Q: What does r²SCAN+rVV10 give for Er2NiRhAs2 [No. 187] (remark: 4f moments left out)?
A: The magnetic moment is 0.00 μB/atom.

Task: estimate the r²SCAN result for La4Y2O9 [No. 12].
Answer: shear modulus 30 GPa and Young's modulus 83 GPa

Q: What does HSE06+D3 give for MgGeP2 [I-42d]?
A: The magnetic moment is 0.00 μB/atom.

Q: What does r²SCAN give for the (01-12) surface of ordered Zr0.5Ti0.5N [No. 166]?
A: The surface energy is 2.13 J/m2.